the gas-phase electron-impact dissociative ionization e + Fe(CO)3(PH3) → Fe(CO)3⁺ + PH3 + 2e was studied in r2SCAN-D4//ωB97X-D3(BJ) (remark: not checked against measurements; a ground state's spin is unsure), where its thermochemical threshold energy at 0 K equals 9.16 eV.
Within B3LYP-D4/C-PCM, the first transition state in the aqueous cleavage of the Si-O bond of Si(OH)3-OSi(OH)3 (a cluster model of SiO2) by F⁻ with NH4⁺ (3 further explicit waters, etchant at 1 mol/L, its parts already together, associative path; at this point: Si-F forms) is found to have a Si-O distance (bond to the leaving group) of 1.638 Å, a magnitude of the imaginary frequency of 158 cm-1, a Si-F distance (forming bond) of 2.126 Å and an angle between the forming bond and the bond to the leaving group of 85 degrees.
CFO* → CF* + O* on Mo(110) was studied in harmonic transition-state theory on rev-vdW-DF2 (remark: this method missed its lab check on barriers), where its log10 of the forward rate constant in s⁻¹ (200 °C) equals 9.7, its log10 of the forward rate constant in s⁻¹ (300 °C) equals 10.2, its log10 of the forward rate constant in s⁻¹ (400 °C) equals 10.6 and its log10 of the backward rate constant in s⁻¹ (300 °C, per site at unit coverages) equals -3.5.
Within HSE06 hybrid DFT, a Cu interstitial paired with a B substitutional in Si (lowest formation energy configuration for each q) is found to have a change in formation energy at a hydrostatic volume change of -1.5% (charge 0) of -98 meV, a change in formation energy at a hydrostatic volume change of +1.5% (charge 0) of 93 meV, a change in formation energy at -2% biaxial strain in the (001) plane in the most favourable orientation (charge 0) of -168 meV, a change in formation energy at +2% biaxial strain in the (001) plane in the most favourable orientation (charge 0) of 150 meV, a change in formation energy at -1% strain under uniaxial stress along [110] in the most favourable orientation (charge 0) of -43 meV and a change in formation energy at +1% strain under uniaxial stress along [110] in the most favourable orientation (charge 0) of 31 meV.
Within HSE06 on r2SCAN geometries, a Ga atom (bonded to 5 O; 3.69 Å from the defect) at interstitial H (charge -1; as H on metal; nearest metals Ga at 1.6 Å, Ga at 2.8 Å, Ga at 2.9 Å, Ga at 3.0 Å and Ga at 3.2 Å) in amorphous Ga2O3 (remark: such values missed their lab check; a learned potential made the glass; usually not the lowest form at this charge) is found to have a quadrupole coupling C_Q of ⁷¹Ga of -10.2 MHz.
Within ωB97M-V//ωB97X-D3(BJ), the gas-phase dissociation IrCp(OH2)⁻ (in loosely held pieces) → Ir(OH2)⁻ (as loosely held pieces) + Cp (remark: not checked against measurements) is found to have a dissociation energy at 0 K of 2.53 eV.
Within scalar-relativistic r2SCAN, an isolated neutral Co–Sr atom pair (lowest electronic state located, positive if the negative end points away from Sr) is found to have a dipole moment (0.25 Å apart) of 6.25 D, a dipole moment (0.3 Å apart) of 3.08 D, a dipole moment (0.35 Å apart) of 3.19 D, a dipole moment (0.4 Å apart) of 2.81 D, a dipole moment (0.45 Å apart) of 2.72 D and a dipole moment (0.5 Å apart) of 0.97 D.
interstitial H in amorphous In-Zn-O with an In/Zn atomic ratio of 1/2 (realization no. 7 of the 156-atom cell) was studied in HISS + transition-state theory with r2SCAN prefactors (remark: a learned potential made the glass; the activation energy is too high, to judge by measurements; a lower path may be missing), where its log10 of the defect's diffusivity in cm²/s (charge +1, at 100 °C) equals -18.6, its log10 of the defect's diffusivity in cm²/s (charge +1, at 200 °C) equals -14.8, its log10 of the defect's diffusivity in cm²/s (charge +1, at 300 °C) equals -12.3 and its log10 of the defect's diffusivity in cm²/s (charge +1, at 400 °C) equals -10.5.
Within PBEsol + defect scattering theory, substitutional Mg on the Al site in cubic RuAl [Pm-3m] (remark: not checked against measurements) is found to have a residual resistivity in the dilute limit of 0.359 μΩ cm per at.%.
Within r2SCAN meta-GGA, Mg migration by the interstitial mechanism in monoclinic HfO2 [P21/c] (path: the lowest for long-range travel within one plane, charge +2) (remark: a rival form or path lies close; not checked against measurements) is found to have a migration volume (positive if pressure raises the barrier) of 12.1 Å³, a slope of the migration barrier with tensile biaxial strain in the (001) plane of -113 meV/% and a slope of the migration barrier with tensile strain under uniaxial stress along [100] of -68 meV/%.
Within TASK on r2SCAN geometries, sulfur-doped GaAs (F-43m) with a dopant concentration of 8.1×10²⁰ atoms/cm³ (3.7% of the arsenic replaced) (neutral dopants in a periodic supercell, undoped r2SCAN lattice parameters, without SOC) (remark: the same calculation in HSE06 missed its lab check) is found to have a calculated change in the band gap (undoped host with as many electrons in jellium) of -0.015 eV.
An O atom (in O2; bonded to O) of reacted O3 (split into O2 (on Si) and H2NO (with NH2 from the slab, with no bond to the surface)) on β-Si3N4(0001) termination carrying 6.0 NH2 + 6.0 NH per nm² (at a coverage of 0.67/nm²) was studied in r2SCAN ΔSCF on r2SCAN+rVV10 geometries (remark: not checked against measurements; other products may be lower; less sure, as electrons probably drifted into a level that the hole pulls down), where its core-level O 1s binding-energy shift (relative to O bonded to 2 O in gaseous O3) equals -11.42 eV and its final-state (screening) part of the O 1s shift (relative to O bonded to 2 O in gaseous O3) equals -3.55 eV.
The initial uptake of (2,4-dimethylpentadienyl)(ethylcyclopentadienyl)ruthenium after the inhibitor trimethoxy(propyl)silane (100 Pa; a layer with a one-molecule gap in each cell wherever it stays) on bare Ru(0001) versus methylated amorphous SiO2 (a model of SiOCH), with 2.8 Si-CH3 and 1.4 OH per nm² (P_prec = 10 Pa) was studied in transition-state theory on r2SCAN+rVV10 (no better than guessing on published processes) (remark: this method missed its lab check on sticking probabilities; first steps on ideal surfaces, not a film's selectivity; one patch of a glass that a learned potential made; the limits are for a further step that takes 1 s or no time; the slab may have a lower form; this approach missed its lab check on selectivity; uptake on SiOCH may be too low), where its lower limit of log10 of the uptake rate on Ru(0001) over that on SiOCH (150 °C) equals 11.2 and its upper limit of log10 of the uptake rate on Ru(0001) over that on SiOCH (150 °C) equals 12.7.
SiF3–OSi(OH)3 + H2O (aqueous Si–O cleavage assisted by H3PO4, SiO2 cluster model) (3 additional explicit water molecules, 1 M etchant, associative pathway, not the lowest path found) was studied in LC-ωPBE-D3(BJ)/SMD//B3LYP-D4 (remark: this method missed its lab check; rough, as a constrained structure stands in for a saddle), where its Gibbs energy barrier at 25 °C (largest rise from the reactants or any minimum reached first) equals 46.7 kJ/mol.
rutile TiO2 ((110) film clamped to the lattice of RuO2, space group Cmm2, the ideal rutile cell's axes a ≤ b, single domain at 0 K and fixed strain) was studied in r2SCAN+rVV10 with PBEsol's Born charges and ε∞ (remark: this method missed its lab check; the cell is polar, so this may be a frozen ferroelectric's response; undoped rutile TiO2 comes out much too soft), where its lowest principal static permittivity equals 92.8, its middle principal static permittivity equals 95.2 and its highest principal static permittivity equals 172.
the product complex of the gas-phase silylation WH2Cp2 + SiH4 → WH2(SiH3)Cp + CpH (total electron spin 0) was studied in PBE0-D3(BJ)//ωB97X-D3(BJ) (remark: not checked against measurements; strong spin-orbit coupling is left out), where its enthalpy at 298 K relative to the separated reactants equals -21.1 kJ/mol.